Calculated properties

PBEsol on HSE06 geometries gives the Ga–Zn complex (Ga(Sn)–Zn(Sn)) in rutile tin dioxide (charge -2, spin 1/2, about Cs symmetry, nucleus: Sn with 6 O at 2.06 to 2.07 Å, 4.82 Å from the atom with the most spin, mean of 2 alike) (remark: the isotropic part lacks core polarization) an isotropic ¹¹⁹Sn hyperfine coupling a of 17.9 MHz and an axial ¹¹⁹Sn hyperfine coupling b (A∥ = a + 2b) of -0.41 MHz. transition-state theory on HSE06-D3(BJ)//r2SCAN+rVV10 with a CCSD(T) cluster correction predicts that the reaction O-Ti(OMe)3* + H2O → O-Ti(OH)(OMe)2* + MeOH (co-reactant's ligand exchange; following O-H* + Ti(OMe)4 → O-Ti(OMe)3* + MeOH; the grafted Ti is bonded to one O and one OH of the surface) on SiO₂(101) (α-cristobalite, 4.9 single silanols/nm²) (1.63 nm² supercell) (remark: r2SCAN+rVV10 missed its lab check on barriers; the products lie above the transition state) has a log10 of the rate constant of crossing the barrier in s⁻¹ (from the adsorbed state, 400 °C) of 9.3. HSE06 predicts that the Si–vacancy complex (Si(Ga)–V(In)) in IGZO in P2/m, No. 10 (cation-ordered model, 6-fold O-coordinated In site, mean neighbour distance 2.19 Å, spin moment 1 μB at charge -1 and 0 μB at charge -2) (remark: such values missed their lab check) has an effective phonon energy (charge -1, along the -1/-2 configuration coordinate) of 26 meV, a relaxation energy (charge -2, from the geometry of charge -1) of 1.24 eV, a Huang Rhys factor (charge -2, from the geometry of charge -1) of 35 and an effective phonon energy (charge -2, along the -1/-2 configuration coordinate) of 32 meV. RPBE//rev-vdW-DF2 gives the reaction Ni(tmeda)Cl* → Ni(tmeda)* + Cl* on Al-terminated NiAl(100) (tmeda: tetramethylethylenediamine) (remark: this method puts whole depositions too far uphill) a reaction energy (each species adsorbed separately) of -0.14 eV. optB88-vdW//rev-vdW-DF2 predicts that H₂O₂* → OOH* + H* on Rh(111) precovered with 9.9 CO/nm² (surface cell area 1.01 nm²) (remark: not checked against measurements; an adsorbed state may be short-lived) has a reaction energy (each species adsorbed separately) of 0.40 eV. LDA predicts that HfO₂:Y (Pca2₁, 6.25% cation-site substitution, 1.56% of O sites vacant for charge balance) (Hf₃₀Y₂O₆₃ SQS (one configuration), (111) film strained biaxially by +2%, collective polarization reversal, anions crossing the cation planes, Pbcm-mediated) (remark: the same calculation in r2SCAN+rVV10 missed its lab check; real films switch at far lower fields) has an intrinsic coercive field from the path's steepest slope (forward) of 21.4 MV/cm and an intrinsic coercive field from the path's steepest slope (backward) of 20.0 MV/cm. r2SCAN with semicore states gives an O atom (bonded to 1 In and 3 Zn at 2.00 to 2.08 Å) in indium zinc oxide (amorphous, 1 In per 5 Zn) (non-defective cell, melt-quench realization 6) (remark: such values missed their lab check; a learned potential made the glass) a quadrupole coupling C_Q of ¹⁷O of -2.44 MHz. HSE06 predicts that a Pt dopant on a Zr site (Pt(Zr)) in monoclinic zirconia (charge -1, spin 1/2, about C1 symmetry, nucleus: O with 1 Pt at 1.98 Å and 2 Zr at 2.02 to 2.15 Å, 1.98 Å from the atom with the most spin) (remark: this charge is never the stable one) has an isotropic ¹⁷O hyperfine coupling a of -7.96 MHz, an axial ¹⁷O hyperfine coupling b (A∥ = a + 2b) of -2.13 MHz, a quadrupole coupling eQVzz/h of ¹⁷O of -5.72 MHz, a field-gradient asymmetry η of 0.19, a net spin on the atom (in its Voronoi cell) of 0.011 electrons and a net s spin on the atom (in its PAW sphere) of 0.001 electrons. DD-r2SCAN predicts that an Au dopant on a Hf site (Au(Hf)) in HZO in Pc, No. 7 (spin state with total moment 0 μB for defect charge +1 and 1 μB for defect charge 0) (remark: such values missed their lab check) has a vertical emission energy if radiative (electron capture at charge +1) of 3.01 eV and a vertical photoionization energy (electron release from charge 0) of 6.18 eV. harmonic transition-state theory on rev-vdW-DF2 predicts that the reaction Ir(C2H4)2(Cp)* → Ir(C2H4)(Cp)* + C2H4* on Ir(211) precovered with 7.7 O per nm² (1.82 nm² cell) (remark: this method missed its lab check on clean surfaces' barriers; may be too fast, as any rise to the separated fragments isn't counted) has a log10 of the forward rate constant in s⁻¹ (200 °C) of 4.1, a log10 of the forward rate constant in s⁻¹ (300 °C) of 5.7, a log10 of the forward rate constant in s⁻¹ (400 °C) of 6.9 and a log10 of the reaction probability per collision from the gas (300 °C, if the layer doesn't block it) of 0.0. r2SCAN+rVV10 predicts that MgCp2 adsorbed on a free monolayer of WS2 (coverage 0.72 per nm², intact) has a shortest nonbonded distance from adsorbate C to surface S of 3.32 Å. transition-state theory on PBE0-D3(BJ) on r2SCAN+rVV10 geometries gives one triplet O2 molecule in amorphous TiSi2O6 (remark: not checked against measurements; a learned potential made the glass; the search can miss sites where the gas takes an electron or reacts; uncertain by an order of magnitude or more; a real film may be far more permeable) a log10 of the permeability in mol/(m s Pa) (dilute gas, 25 °C, median over 5 cells) of -31.7, a log10 of the permeability in mol/(m s Pa) (dilute gas, 200 °C, median over 5 cells) of -25.7, a log10 of the permeability in mol/(m s Pa) (dilute gas, 400 °C, median over 5 cells) of -22.6 and a log10 of the permeability in mol/(m s Pa) (dilute gas, 900 °C, median over 5 cells) of -19.2. rev-vdW-DF2//r2SCAN+rVV10 gives the (001) surface of anatase TiO₂, initially bare, after O→S exchange of 3.1 per square nanometre (1.28 nm² surface cell) (remark: the starting surface has a lower form) a shift of the vacuum level from the unmodified surface (against the potential deep in the slab) of 0.98 eV. PBEsol + Landauer transport predicts that cobalt substituting for Al at the Σ3 (112)[1-10] symmetric tilt grain boundary in L1₂ Al₃Sc (with 1.22 solute atoms per square nanometre) (remark: the same calculation in r2SCAN missed its lab check on pure metals' clean boundaries; what a magnetic solute adds depends strongly on the functional; the functionals differ on the solute's moment; may not be converged; its magnetic state is unsure) has a specific resistance added to the clean boundary's of 0.42 fΩ m², a specific resistance of 2.16 fΩ m², a mean electron reflection probability of 54.9 % and a Landauer conductance per area of 0.2543 ×10¹⁵ S/m². HSE06//r2SCAN+rVV10 predicts that the reaction H(surface) + HF(g) → F(surface) + H2(g) on 4H-SiC(000-1), with one H on each top C atom, after replacing 6.1 H per nm² by F (0.98 nm² cell) (remark: r2SCAN+rVV10 missed its lab check on metals; a rebuilt layer, which a real surface needn't reach; on the hexagonally stacked one of this polytype's two terraces) has a mean reaction energy (from zero up to this coverage) of 0.75 eV and a mean reaction energy (from 3.1 per nm² up to this coverage) of -0.11 eV. harmonic transition-state theory on rev-vdW-DF2 gives the reaction Si2Cl6* → 2 SiCl3* on Ni/Si-terminated NiSi(111) precovered with 1.9 Me-amd per nm² (1.54 nm² cell, Me-amd: N,N'-dimethylacetamidinate) (remark: this method missed its lab check on clean surfaces' barriers; the search may have missed a lower arrangement of the layer; only an estimate, as no saddle converged; may be too fast, as any rise to the separated fragments isn't counted) a log10 of the forward rate constant in s⁻¹ (200 °C) of 5.0, a log10 of the forward rate constant in s⁻¹ (300 °C) of 6.3, a log10 of the forward rate constant in s⁻¹ (400 °C) of 7.2 and a log10 of the reaction probability per collision from the gas (300 °C, if the layer doesn't block it) of -5.3. r2SCAN+rVV10 gives the reaction Se-Se + H2O → Se-OH + H-Se of one molecule with one Se-Se bond in As₂Se₃ in the amorphous state (at one 2.37 Å bond picked as typical, with the attacked Se bonded to 1 Se and 1 As, and the leaving Se to 1 Se and 1 As at an angle of 101° to the bond, at the transition state) (remark: a learned potential made the glass) an imaginary wavenumber with the rest of the glass held still of 526 cm-1, a distance from the attacked Se to the leaving Se of 3.38 Å, a distance from the attacked Se to the molecule's O of 1.95 Å, a distance from the molecule's O to the transferred H of 1.36 Å and a distance from the leaving Se to the transferred H of 1.64 Å. r2SCAN on HSE06 geometries gives a Mn dopant on an Al site (Mn(Al)) in alpha-alumina (charge +1, spin 3/2, about C3 symmetry, nucleus: Mn with 6 O at 1.87 to 1.92 Å, part of the defect and with the most spin) (remark: not checked against measurements) a quadrupole coupling eQVzz/h of ⁵⁵Mn of 2.42 MHz. r2SCAN+rVV10 gives Hf₀.₅Zr₀.₅O₂:Ba (Pca2₁, 3.12% cation-site substitution, 1.56% of O sites vacant for charge balance) ((001) film, +2% biaxial strain, Zr₁₆Hf₁₅BaO₆₃ SQS cell, homogeneous polarization switching with polar and spacer layers interchanged) (remark: this method missed its lab check; the path passes a structure below both polar states; real films switch at far lower fields) an intrinsic coercive field from the path's steepest slope (forward) of 15.8 MV/cm and an intrinsic coercive field from the path's steepest slope (backward) of 14.0 MV/cm. HSE06 predicts that the Fe–Li complex (Fe(Ga)–Li(Ga)) in gallium nitride (charge -2, spin 5/2, about Cs symmetry, nucleus: Ga with 4 N at 1.93 to 1.96 Å, 3.18 Å from the atom with the most spin, mean of 2 alike) (remark: the isotropic part lacks core polarization) has a principal ⁶⁹Ga hyperfine value (smallest in size) of 5.28 MHz, a principal ⁶⁹Ga hyperfine value (middle in size) of 6.12 MHz and a principal ⁶⁹Ga hyperfine value (largest in size) of 8.08 MHz. r2SCAN molecular dynamics predicts that the recoil ejection of HfF from the surface of rearranged form of bare monoclinic HfO2(001), then modified (O replaced by 2 F: 0.9 per nm²) (kick along the outward normal to the group HfF as a whole with ligands that it shared with its neighbours, which has 5 Hf-O and 1 F-Hf bonds to the surface and whose Hf lies 1.20 Å below the highest atom, 1.06 nm² cell at 0 K) (remark: not checked against measurements) has an outward kinetic energy left to the HfFO2 once it has escaped (estimated after a recoil of 18.98 eV) of 0.52 eV and an outward kinetic energy left to the HfFO2 once it has escaped (estimated after a recoil of 31.64 eV) of 13.44 eV. r2SCAN gives S substituting for P at the In core of a 90° Shockley partial in indium phosphide in F-43m, No. 216 (Burgers vector 1/6⟨112⟩, line along ⟨110⟩, glide plane (111), core structure: glide set, with the double-period reconstruction, one defect per 16.7 Å of line) a distance from S to its nearest atom (at the core, charge +1) of 2.58 Å, a Löwdin charge of S (at the core, charge +1) of -0.29 e, a distance of its best site from the core's centre (charge +1) of 4.8 Å and an excess Voronoi volume of its best site in the clean core (charge +1) of -2.9 %. r2SCAN+rVV10 gives one CO2 molecule in borosilicate glass with four B to 15 Si (modelled as Si30B8O72) (at one cell's bottleneck, in a ring of 7 Si, 3 B and 10 O atoms, centred 2.44 Å from the nearest atom of the undisturbed glass, closest contact C to O 2.69 Å) (remark: the glass is a bond-switching model) a length of the hop over the barrier of 3.2 Å, a largest net move of an atom of the glass in the hop over the barrier of 0.3 Å, a barrier of that single hop from its shallower side (at coarser settings) of 0.16 eV and a barrier of that single hop from its deeper side (at coarser settings) of 0.50 eV. LC-ωPBE-D3(BJ)/SMD//B3LYP-D4 with no outer waters and a literature proton hydration energy gives the aqueous equilibrium [Ru(C2H3N3)2(H2O)4]³⁺ ⇌ [Ru(C2H3N3)2(OH)(H2O)3]²⁺ + H⁺ (ligand, in any protonation state: 1,2,4-triazole) (remark: the same calculation in ωB97M-V/SMD missed its lab check; the method's mean absolute error on like measurements is 4.1 log units) a pKa at 25 °C of -2.2.